Calculated properties

gallium nitride, Ge_Ga-V_Ga pair, charge-state-specific ground-state geometry / r²SCAN (remark: not checked against measurements) / relaxation volume at charge -2, Fermi level at the top of the valence band: 1.5 Å^3 / relaxation volume in charge state -2 with the Fermi level at the conduction band minimum: -9.9 Å^3 / rate of change of the formation energy with equibiaxial tensile strain in (001), charge -2, Fermi level at the top of the valence band: 14 meV/% / strain sensitivity of the defect formation energy under [100] uniaxial tensile stress, signed minimum over orientations (q = -2, Fermi level at VBM): 2 meV/% / maximum strain derivative of the defect formation energy over orientations, uniaxial tension along [100], charge state -2, Fermi level at the VBM: 6 meV/%
sapphire (aluminum oxide), Si_Al defect, charge-state-specific ground-state geometry / HSE06 (remark: not checked against measurements) / relaxation volume at charge +1, Fermi level at the top of the valence band: -2.5 Å^3 / relaxation volume in charge state +1 with the Fermi level at the conduction band minimum: 5.7 Å^3 / rate of change of the formation energy with equibiaxial tensile strain in (001), charge +1, Fermi level at the top of the valence band: 152 meV/% / slope of defect formation energy vs. tensile strain, uniaxial stress along [100], charge +1, Fermi level at the valence band edge: 53 meV/%
monoclinic ZrO2 (P21/c), Ge on Zr's site, in its lowest form at each charge / DD-r²SCAN (remark: not checked against measurements) / relaxation volume at charge +1, Fermi level at the top of the valence band: -4.6 Å^3 / relaxation volume in charge state +1 with the Fermi level at the conduction band minimum: -4.3 Å^3
monoclinic gallium(III) oxide, N_O-V_O pair, charge-state-specific ground-state geometry / r²SCAN (remark: not checked against measurements) / relaxation volume at charge -1, Fermi level at the top of the valence band: 0.9 Å^3 / relaxation volume in charge state -1 with the Fermi level at the conduction band minimum: -6.3 Å^3 / rate of change of the formation energy with equibiaxial tensile strain in (001), charge -1, Fermi level at the top of the valence band: 22 meV/% / slope of defect formation energy vs. tensile strain, uniaxial stress along [100], charge -1, Fermi level at the valence band edge: -69 meV/%